Calculated properties

1. Ag₂InGaTe₄ (space group No. 121), neutral tellurium-site vacancy (VTe), 32-atom host supercell, chemical potentials taken from the elemental phases: GGA-PBEsol E_form 2.09 eV
2. Ti₄ZnN₂ (space group No. 63), neutral titanium on the zinc site (TiZn), 42-atom host supercell, chemical potentials taken from the elemental phases: SCAN+rVV10 (remark: doubtful: it includes the strain energy of another functional's geometry) E_form 2.20 eV
3. AlAsSe3 (space group C2/m), neutral Se vacancy (next to 2 As), 30-atom cell, from the pure elements: rVV10 E_form 1.32 eV
4. ordered PbS₀.₇₅Se₀.₂₅ (space group No. 42), neutral lead interstitial (Pbᵢ), 32-atom host supercell, chemical potentials taken from the elemental phases: PET-OMAD-S (machine-learned potential) E_form 2.44 eV
5. Sc₄AsTe₄ (space group No. 12), neutral tellurium-site vacancy (VTe) (5-fold site), 27-atom host supercell, chemical potentials taken from the elemental phases: r2SCAN+SOC (remark: doubtful: it includes the strain energy of another functional's geometry) E_form 3.75 eV
6. Ta₄C₂SiGe (space group No. 187), neutral germanium on the silicon site (GeSi), 32-atom host supercell, chemical potentials taken from the elemental phases: MACE-MPA-0 (machine-learned potential) E_form 0.11 eV
7. ordered Sn₀.₁Si₀.₄Ge₀.₅ (space group No. 44), neutral tin on the germanium site (SnGe) (site 2 of 5), 30-atom host supercell, chemical potentials taken from the elemental phases: r²SCAN E_form 0.36 eV
8. NaYP₂S₆ (space group No. 2), neutral sulfur-site vacancy (VS) (site 1 of 6), 40-atom host supercell, chemical potentials taken from the elemental phases: MACE-MPA-0 (machine-learned potential) E_form 1.28 eV
9. BaCo₂Ga₃ (space group No. 63), neutral gallium-site vacancy (VGa) (7-fold site), 24-atom host supercell, chemical potentials taken from the elemental phases: r²SCAN (remark: doubtful) E_form 1.51 eV
10. CoPt9Sn2 (space group P4/mmm), neutral Pt-on-Sn antisite, 24-atom cell, from the pure elements: BEEF-vdW (remark: not the ground state; doubtful: it includes the strain energy of another functional's geometry) E_form 1.31 eV
11. In4PAs2Sb (space group I-4), neutral As interstitial, 32-atom cell, from the pure elements: r²SCAN E_form 2.62 eV
12. Au₃Ag (space group No. 194), neutral gold-site vacancy (VAu), Ag-rich environment, 24 atoms per supercell: HSE (remark: doubtful: it includes the strain energy of another functional's geometry) E_form 0.79 eV
13. Cd₂Hg₃STe₄ (space group No. 8), neutral mercury-site vacancy (VHg) (site 3 of 3), 30-atom host supercell, chemical potentials taken from the elemental phases: PET-MAD-S 1.6 (machine-learned potential) E_form 1.43 eV
14. Hf2V3Co (space group R-3m), neutral Hf vacancy, 24-atom cell, from the pure elements: HSE (remark: doubtful: it includes the strain energy of another functional's geometry) E_form 5.35 eV
15. ordered Ga₀.₂₅Al₀.₇₅As (space group No. 156), neutral aluminum on the arsenic site (AlAs) (site 4 of 4), 32-atom host supercell, chemical potentials taken from the elemental phases: DFT-LDA (remark: doubtful: it includes the strain energy of another functional's geometry) E_form 3.21 eV
16. CsKCdSn (space group No. 38), neutral cesium interstitial (Csᵢ), 32-atom host supercell, chemical potentials taken from the elemental phases: optPBE-vdW (remark: doubtful: it includes the strain energy of another functional's geometry) E_form 0.73 eV
17. Rb₄AuBr₃ (space group No. 65), neutral oxygen at an interstitial site (Oᵢ), 32-atom host supercell, chemical potentials taken from the elemental phases: GGA-PBEsol E_form -1.21 eV
18. Sc2ZrO (space group Cmmm), neutral Xe interstitial, 36-atom cell, from the pure elements: HSE (remark: doubtful: it includes the strain energy of another functional's geometry) E_form 7.54 eV
19. HfTaNi₆ (space group No. 187), neutral nickel-site vacancy (VNi) (site 1 of 2), 24-atom host supercell, chemical potentials taken from the elemental phases: HSE (remark: doubtful: it includes the strain energy of another functional's geometry) E_form 1.78 eV
20. CaMg₂Cu₂ (space group No. 139), neutral copper interstitial (Cuᵢ), 25-atom host supercell, chemical potentials taken from the elemental phases: MACE-MPA-0 (machine-learned potential) E_form 0.90 eV
21. MnGa₂S₃Te (space group No. 1), neutral gallium-site vacancy (VGa) (site 1 of 2), 35-atom host supercell, chemical potentials taken from the elemental phases: r²SCAN E_form 3.30 eV
22. Sr₂Sb₂O₂S₃ (space group No. 12), neutral oxygen interstitial (Oᵢ), 27-atom host supercell, chemical potentials taken from the elemental phases: HSE E_form -1.05 eV
23. Ga2Al2NP3 (space group R3m), neutral P-on-N antisite, 32-atom cell, from the pure elements: r2SCAN+D3(BJ) E_form -0.31 eV
24. In₂Al₂N₃P (space group No. 156), neutral phosphorus on the indium site (PIn) (4-fold site), 32-atom host supercell, chemical potentials taken from the elemental phases: HSE (remark: doubtful: it includes the strain energy of another functional's geometry) E_form -2.05 eV
25. Sr₃MgAg₈ (space group No. 8), neutral strontium interstitial (Srᵢ), 36-atom host supercell, chemical potentials taken from the elemental phases: OFR2 (remark: doubtful: it includes the strain energy of another functional's geometry) E_form 0.72 eV
26. Y₆Al₂N (space group No. 225), neutral hydrogen at an interstitial site (Hᵢ), 36-atom host supercell, chemical potentials taken from the elemental phases: PET-OMat-S (machine-learned potential) E_form -0.93 eV
27. SrTe2 (space group Pnma), neutral Te vacancy (8-fold site), 24-atom cell, Sr-rich: GGA-PBEsol E_form -0.66 eV
28. InB4Sb5 (space group Cm), neutral In-on-Sb antisite (next to 3 B), 30-atom cell, from the pure elements: SevenNet-0 (machine-learned potential) E_form 0.66 eV
29. D03 Mg₃Y, neutral magnesium-site vacancy (VMg) (next to 8 Mg), Y-rich environment, 32 atoms per supercell: mBEEF (remark: doubtful) E_form 1.61 eV
30. Pt₇Sn (space group No. 225), neutral platinum-site vacancy (VPt) (next to 12 Pt), Pt-rich environment, 32 atoms per supercell: BEEF-vdW (remark: doubtful: it includes the strain energy of another functional's geometry) E_form 0.93 eV
31. Sc₆Se₅S (space group No. 12), neutral scandium on the selenium site (ScSe) (site 2 of 3), 36-atom host supercell, chemical potentials taken from the elemental phases: r²SCAN E_form 6.57 eV
32. BaScAuS₃ (space group No. 63), neutral sulfur interstitial (Sᵢ), 36-atom host supercell, chemical potentials taken from the elemental phases: GGA-PBEsol E_form 1.17 eV